DFT-r2SCAN gives SnAl₄Sb₂Se in I4̄2m, tetragonal (cell parameters taken from Ga₄SnSb₂Se) (remark: doubtful) an electron effective mass m* of 0.19 m₀. vdW-DF3-opt1 predicts that In₅Zn in Cmmm, orthorhombic has a D(E) averaged from about 0.2 eV below to about 0.2 eV above E_F of 0.452 states/eV per atom. vdW-DF2 predicts that Ni₃In₂As in R3̄m, rhombohedral has a D(E) averaged from about 0.2 eV below to about 0.2 eV above E_F of 0.781 states/eV per atom. DFT-PBEsol gives Zn₃Sn₃Se₅Te in P3m1, trigonal a lowest zone-center optical phonon frequency (negative if imaginary) of -27.38 cm⁻¹.